Computed values

DD-RSH-CAM gives Zn in an interstitial position in luzonite Ga3AlAs4 (atomically ordered alloy) (remark: a lower state may be missing; the guest may have taken a host atom's site; this method missed its lab check) a transition level (2+/0) above E_v of 0.94 eV and a transition level (2+/0) below E_c of 0.95 eV.
G0W0 from r²SCAN + r²SCAN+rVV10 relaxation energies gives interstitial W in GaAlSb2 (P-4m2) (an ordered alloy) (remark: a lower state may be missing; spin-orbit coupling matters here, and is left out; less sure for a partly filled d or f shell; not converged with the cell's size; not checked against measurements) a donor level (+/0) above E_v of 0.56 eV.
dielectric-dependent range-separated hybrid r²SCAN predicts that Se at the S site of monolayer GeS in its puckered, phosphorene-type phase (free-standing) (remark: the defect holds the carrier little better than the perfect sheet does; one charge is never the lowest in HSE06 (negative U); an unsure charge correction; such values missed their lab check) has a double acceptor level (-/2-) above E_v of 3.29 eV, a double acceptor level (-/2-) below E_c of 0.17 eV and a CTL (-1/-2) w.r.t. vacuum of -2.86 eV.
DD-RSH-CAM gives Pd in an interstitial position in wurtzite CdSe (P6_3mc, no. 186) (remark: a lower state may be missing; spin-orbit coupling matters here, and is left out; less sure for a partly filled d or f shell; a charge may not be stable; this method missed its lab check) a double donor level (2+/+) above E_v of 0.28 eV and a double donor level (2+/+) below E_c of 1.82 eV.
r2SCAN predicts that a Zr atom occupying a Si lattice site neighboring a Hf atom occupying a Si lattice site in quartz (SiO2) (P3_221, no. 154) (lowest-energy configuration for each charge state) (remark: the pair may not be bound; one charge would lose its carrier to a band; not checked against measurements) has a donor level (+/0) above E_v of -0.04 eV.
G0W0 from r²SCAN + r²SCAN relaxation energies gives Ni in an interstitial position in B-Nb2O5 (C2/c, no. 15) (remark: a lower state may be missing; less sure for a partly filled d or f shell; a charge may not be stable; the host's gap is unsure; not converged with the cell's size; not checked against measurements) a transition level (4+/3+) above E_v of 1.23 eV.
r²SCAN with HSE06 band edges gives a Pt atom occupying a W lattice site in WO3 (P2_1/c, no. 14) (remark: spin-orbit coupling matters here, and is left out; a charge may not be stable; less sure for a partly filled d or f shell; the host's gap is unsure) a donor level (+/0) above E_v of 1.03 eV and a donor level (+/0) below E_c of 2.08 eV.
r2SCAN predicts that a vacant N site neighboring a S atom occupying a N lattice site in wurtzite GaN (total magnetization (μB): 1 for q = +1, 0 for q = 0) (remark: this method missed its lab check) has a donor level (+/0) above E_v of 1.95 eV and a donor level (+/0) below E_c of 0.42 eV.
HSE06 gives an As atom occupying a Se lattice site in alpha-GeSe (remark: may be too deep; a charge may not be stable; not checked against measurements) an acceptor level (0/-) above E_v of 0.18 eV.
r2SCAN predicts that Cl on Te's site in ZnTe (F-43m) (net spin 1 μB at charge 0 and 0 μB at charge -1) (remark: one charge is never the lowest (negative U); this method missed its lab check) has an acceptor level (0/-) above E_v of 0.93 eV and an acceptor level (0/-) below E_c of 0.87 eV.
dielectric-dependent range-separated hybrid r²SCAN predicts that substitutional Ta at the W site in a freestanding 2H-WS2 monolayer under a tensile biaxial strain of 2% (remark: a charge is only barely stable; such values missed their lab check) has a donor level (+/0) above E_v of 0.06 eV, a donor level (+/0) below E_c of 2.36 eV and a CTL (+1/0) w.r.t. vacuum of -6.26 eV.
HSE06 gives Pt in an interstitial position in normal spinel MgAl2O4 (remark: a lower state may be missing; spin-orbit coupling matters here, and is left out; less sure for a partly filled d or f shell; the host's gap may be too narrow; this method missed its lab check) a double donor level (2+/+) above E_v of 3.07 eV, a double donor level (2+/+) below E_c of 4.11 eV, a donor level (+/0) above E_v of 3.44 eV and a donor level (+/0) below E_c of 3.74 eV.
r²SCAN with HSE06 band edges predicts that Mo in an interstitial position in Al8SbAs7 (F-43m, no. 216) (atomically ordered alloy) (remark: a lower state may be missing; less sure for a partly filled d or f shell) has a donor level (+/0) above E_v of 0.97 eV and a donor level (+/0) below E_c of 0.69 eV.
HSE06 predicts that an Au atom occupying an Al lattice site in corundum (Al2O3) (total magnetization (μB): 2 for q = 0, 1 for q = -1) has an acceptor level (0/-) above E_v of 3.68 eV and an acceptor level (0/-) below E_c of 4.43 eV.
HSE06 gives a Br atom occupying an O lattice site in YAG (Y3Al5O12) (remark: a lower state may be missing; the carriers may be the host's own; a charge may not be stable; the host's gap may be too narrow; this method missed its lab check) a triple donor level (3+/2+) above E_v of 0.52 eV and a triple donor level (3+/2+) below E_c of 5.76 eV.
r²SCAN+rVV10 on r²SCAN geometries predicts that silver interstitial in amorphous GeSe (lowest-energy site per supercell, averaged over supercells) (remark: not checked against measurements; a learned potential made the glass; a charge between them is left out, as it didn't stay on the guest) has a transition level (+/-) above E_v of 0.44 eV.
HSE06 predicts that a Sr atom occupying a Ga lattice site in zincblende GaP (remark: not checked against measurements) has an acceptor level (0/-) above E_v of 0.70 eV and an acceptor level (0/-) below E_c of 1.56 eV.
DD-RSH-CAM predicts that interstitial Pd in stibnite Sb2S3 (Pnma) (remark: a lower state may be missing; less sure for a partly filled d or f shell; this method missed its lab check) has a transition level (0/2-) above E_v of 1.25 eV and a transition level (0/2-) below E_c of 0.57 eV.
DD-RSH-CAM predicts that a Cd atom occupying an Y lattice site in YAl3N4 (Cm, no. 8) (atomically ordered alloy) (remark: this method missed its lab check) has an acceptor level (0/-) above E_v of 1.43 eV and an acceptor level (0/-) below E_c of 2.83 eV.
DD-RSH-CAM gives a Si atom occupying an O lattice site in bixbyite La2O3 (remark: r2SCAN misplaces the host's 4f levels; the host's gap may be too wide) a transition level (5+/3+) above E_v of 4.26 eV, a transition level (5+/3+) below E_c of 1.95 eV, a transition level (0/2-) above E_v of 5.32 eV and a transition level (0/2-) below E_c of 0.89 eV.
r²SCAN+rVV10 gives one Al adatom on unsupported puckered single-layer SnS (remark: such values missed their lab check) a double donor level (2+/+) above E_v of 0.01 eV, a double donor level (2+/+) below E_c of 1.86 eV, a CTL (+2/+1) w.r.t. vacuum of -4.94 eV, a transition level (+/-) above E_v of 1.37 eV, a transition level (+/-) below E_c of 0.50 eV and a CTL (+1/-1) w.r.t. vacuum of -3.59 eV.
HSE06 gives H in an interstitial position neighboring an Y atom occupying a Hf lattice site in HfO2 (Pca2_1, no. 29) (lowest-energy configuration for each charge state) (remark: not checked against measurements) a transition level (0/2-) above E_v of 4.08 eV, a linear pressure coefficient of ε(0/-2) − E_VBM of 6 meV/GPa and a ∂(E_CBM − ε(0/-2))/∂P of 3 meV/GPa.
r2SCAN gives Al on Ge's site next to S on Ge's site in diamond-cubic Ge (Fd-3m) (net spin 1 μB at charge 0 and 0 μB at charge -1) (remark: it has rearranged away from the named sites; one charge would lose its carrier to a band; depends on the cell's size; this method missed its lab check) an acceptor level (0/-) above E_v of 0.49 eV and an acceptor level (0/-) below E_c of -0.05 eV.
DD-r²SCAN predicts that a vacant Si site neighboring a B atom occupying a C lattice site in 4H-SiC (on the hexagonal site of Si and the quasi-cubic site of C, magnetic moment 1 μB at charge 0 and 2 μB at charge -1, metastable configuration at charge 0) (remark: the same atoms are lower as another defect; may be a broken-symmetry spin state) has an acceptor level (0/-) above E_v of 1.26 eV and an acceptor level (0/-) below E_c of 2.24 eV.
DD-RSH-CAM + a hydrogenic model with r²SCAN's band mass gives an Ag atom occupying a Sb lattice site in rhombohedral Sb2Te3 (R-3m, no. 166) (remark: an unsure finite-size correction; spin-orbit coupling matters here, and is left out; less sure for a partly filled d or f shell; this method missed its lab check) an acceptor level (0/-) above E_v of 0.00 eV, an acceptor level (0/-) below E_c of 0.28 eV, a double acceptor level (-/2-) above E_v of 0.00 eV and a double acceptor level (-/2-) below E_c of 0.28 eV.
HSE06 gives a Ti atom occupying a B lattice site in zincblende BAs (total magnetization (μB): 0 for q = +1, 1 for q = 0, metastable minimum for q = 0) (remark: it has rearranged away from the named sites) a donor level (+/0) above E_v of 0.75 eV and a donor level (+/0) below E_c of 1.07 eV.
G0W0 from r²SCAN + r²SCAN relaxation energies gives B in an interstitial position in GaAl3P4 (P-43m, no. 215) (atomically ordered alloy) (remark: a lower state may be missing; a charge may not be stable; not converged with the cell's size; not checked against measurements) a donor level (+/0) above E_v of 1.94 eV and an acceptor level (0/-) above E_v of 2.09 eV.
r²SCAN with HSE06 band edges predicts that a W atom occupying a B lattice site in Al7BN8 (Cm, no. 8) (atomically ordered alloy) (remark: spin-orbit coupling matters here, and is left out; less sure for a partly filled d or f shell; the host's gap may be too narrow) has a double donor level (2+/+) above E_v of 2.07 eV, a double donor level (2+/+) below E_c of 3.02 eV, a donor level (+/0) above E_v of 3.76 eV, a donor level (+/0) below E_c of 1.33 eV, an acceptor level (0/-) above E_v of 4.26 eV and an acceptor level (0/-) below E_c of 0.82 eV.
HSE06 gives interstitial O in amorphous Ga-Zn oxide (Ga:Zn = 1:2) (at a site where it rests at charge 0 as a peroxide ion, with O bonded to Zn at 1.97 Å, Ga at 2.21 Å, Zn at 2.24 Å, and O bonded to Zn at 1.93 Å, Zn at 2.00 Å) (remark: a learned potential made the glass; not checked against measurements, and a related check on crystals missed; one site in one model; includes a lasting rearrangement of the glass) a transition level (0/2-) above E_v of 1.22 eV.
DD-r²SCAN predicts that a Rh atom occupying an In lattice site in bixbyite In2O3 (Ia-3, no. 206) (indium site having 6 oxygen neighbours, mean distance 2.18 Å, excess of spin-up over spin-down worth 1 μB at charge +1 and 0 μB at charge 0) has a donor level (+/0) above E_v of 1.83 eV and a donor level (+/0) below E_c of 1.69 eV.
DD-RSH-CAM gives a K atom occupying a Zr lattice site in ZrO2 (Pca2_1, no. 29) a transition level (3+/+) above E_v of 1.58 eV, a transition level (3+/+) below E_c of 4.89 eV, a transition level (+/-) above E_v of 1.85 eV and a transition level (+/-) below E_c of 4.63 eV.
dielectric-dependent range-separated hybrid r²SCAN predicts that an adatom of Sb on free-standing monolayer GaSe (remark: the defect holds the carrier little better than the perfect sheet does; such values missed their lab check) has a double donor level (2+/+) above E_v of -0.20 eV, a double donor level (2+/+) below E_c of 3.94 eV and a CTL (+2/+1) w.r.t. vacuum of -6.99 eV.